Calculated properties

| Compound | Symmetry | Method | Average Zn-site bond length (2 nearest neighbors) [Å] |
|---|---|---|---|
| H2ZnF4 | C2/m | rev-vdW-DF2 | 1.989 |